DFT results

When CdZn2Te3 (space group Cc) is calculated with DD-r2SCANH with spin-orbit coupling, the theoretical band gap is 2.0 eV.
Experiment gives TeO2 (amorphous) an optical gap of 3.44 eV. When orthorhombic tellurium dioxide (space group #19) is calculated with HSE06 hybrid DFT, the theoretical band gap is 4.3 eV.